[r²SCAN+rVV10] Be2(BO3)(OH) [C2]: density = 2.22 g/cm³, cohesive energy = 6.01 eV/atom; vs experiment: Be2(BO3)(OH) (hambergite, Pbca): density = 2.35 g/cm³ (298 K)
[r²SCAN+rVV10] GaS2 [P-4m2]: volume = 22.7 Å³ per atom
[hybrid DFT (HSE06)] γ-antimony trioxide: calculated band gap = 3.55 eV; vs experiment: Sb2O3 (phase not stated): band gap = 4.2 eV
[DFT (r2SCAN)] cubic Nb3CrGaN [P2_13]: formation energy = -0.62 eV per atom
[r²SCAN+rVV10] orthorhombic GaAl2MoTe6 [Pnma]: calculated least direct gap = 0.88 eV
[the RPA on formation and cohesion (on r²SCAN's orbitals)] orthorhombic La3Ga2P [Cmmm]: formation energy by the RPA = -0.93 eV per atom
[DFT (r2SCAN)] orthorhombic Rb2NiO3 [Cmcm]: calculated least direct gap = 0.60 eV
[DFT (r2SCAN)] tetragonal NiGe6 [I4/mmm]: volume = 18.4 Å³ per atom
[r²SCAN+rVV10] monoclinic YScTe3 [P2/c]: volume = 32.3 Å³ per atom
[DFT (r2SCAN)] hexagonal Hf5CuAs3 [P6_3/mcm]: magnetic moment = 0.00 μB per atom
[r²SCAN+U] orthorhombic Li2Mg2NiMnMo2O8 [C222]: density = 5.24 g/cm³
[r²SCAN+rVV10] CsZnSb [P63/mmc]: density = 4.97 g/cm³, energy above competing phases = -80 meV/atom, cohesive energy = 2.26 eV/atom